First-principles data

At the r2SCAN level, CaCoP [P2₁3] shows a permittivity at 633 nm (ε1) of -1.5 and a permittivity at 633 nm (ε2) of 14.
At the r2SCAN+rVV10 level, PdZr₂Se₆ [C2/m] shows a permittivity at 633 nm (ε1) of 8.3 and a permittivity at 633 nm (ε2) of 8.8.
At the r2SCAN level, MgZr₂In [I4/mmm] shows a permittivity at 633 nm (ε1) of 2.2 and a permittivity at 633 nm (ε2) of 17.
At the r2SCAN level, Ti₂ReOs [Fm3̄m] shows a permittivity at 633 nm (ε1) of 15 and a permittivity at 633 nm (ε2) of 27.
At the r2SCAN level, SrZn₁₁Ga [C2/m] shows a permittivity at 633 nm (ε1) of -25 and a permittivity at 633 nm (ε2) of 37.
According to r2SCAN, La₆IrZn₅ [Cmmm] has a permittivity at 633 nm (ε1) of -3.1 and a permittivity at 633 nm (ε2) of 23.
At the r2SCAN level, Zr₆NiPb₂ [P6̄2m] shows a permittivity at 633 nm (ε1) of 2.6 and a permittivity at 633 nm (ε2) of 17.
According to r2SCAN+rVV10, PtTe₂Se₂ [C2/m] has a permittivity at 633 nm (ε1) of 7.1 and a permittivity at 633 nm (ε2) of 18.
At the r2SCAN level, BaYSn₂ [P4/mmm] shows a permittivity at 633 nm (ε1) of 6.4 and a permittivity at 633 nm (ε2) of 17.
According to r2SCAN+rVV10, La₆P₂NS₃ [C2/m] has a permittivity at 633 nm (ε1) of 3.1 and a permittivity at 633 nm (ε2) of 0.73.
At the r2SCAN level, La₂Y₂Mg [C2/m] shows a permittivity at 633 nm (ε1) of -9.5 and a permittivity at 633 nm (ε2) of 19.
At the r2SCAN level, LaPt₂Al₂ [P4/nmm] shows a permittivity at 633 nm (ε1) of -7.6 and a permittivity at 633 nm (ε2) of 12.